DFT results

Formula, Space group, Case, Functional, Remark, Result
PtNi₂Cu₃Al₆, P4mm, "Co atom occupying a Ni lattice site (Co_Ni) (site 1 of 2), 1 in 8", DFT (r2SCAN), -, substitution energy 0.37 eV
Ca₂NiZn₇, C222, -, DFT (LDA), doubtful, density of states within about 0.4 eV of the Fermi level 0.457 states/eV per atom
ordered Mg₀.₅Zn₀.₅Sc, P4/mmm, "neutral Mg vacancy (V_Mg), 32-atom cell, from the pure elements", SevenNet-0 (machine-learned potential), -, formation energy 1.16 eV
LaPtAlSi2, I4mm, "(100) surface, 6.5 Å film", hybrid DFT (HSE06), -, calculated band gap 0.00 eV